Calculated properties

The reaction Mo(CO)6 → Mo(CO)5* + CO at a full inhibitor layer of 1,3-dimethylimidazol-2-ylidene (bound by IMe + H* → C5H9N2*; 0.7 per nm²) on amorphous SiO2 with 4.1 OH per nm² (1.45 nm² cell, gas at 10 Pa) was studied in transition-state theory on rev-vdW-DF2//r2SCAN+rVV10 (remark: not checked against measurements; an unconfirmed saddle; one patch of a glass that a learned potential made; the slab has a lower form; with estimated vibrations), where its Arrhenius activation energy of the reaction from the adsorbed state at 250 °C equals 1.07 eV, its log10 of the forward rate constant from the adsorbed state (s⁻¹) at 250 °C equals 2.1, its common logarithm of the rate coefficient for the reverse process (per second) at 250 °C equals 5.2 and its log10 of the reactive uptake coefficient at 250 °C equals -10.4. Within transition-state theory on optB88-vdW//r2SCAN+rVV10, the reaction HfCp(NMe2)3 → C11H22HfN3* + H* (by C-H scission, on the surface's metal atoms; HfCp(NMe2)3 = (cyclopentadienyl)tris(dimethylamido)hafnium) on (110) face of tungsten with a half monolayer of atomic oxygen adsorbed in threefold hollow positions (2×1 periodicity) (at a gas pressure of 10 Pa, in a 1.13 nm² simulation cell) (remark: r2SCAN+rVV10 missed its lab check on sticking probabilities; crowded by its periodic images; with estimated vibrations) is found to have an Arrhenius activation energy of the reaction from the adsorbed state at 250 °C of 1.05 eV, a log10 of the forward rate constant from the adsorbed state (s⁻¹) at 250 °C of 2.8, a common logarithm of the rate coefficient for the reverse process (per second) at 250 °C of 4.1 and a log10 of the reactive uptake coefficient at 250 °C of -6.3.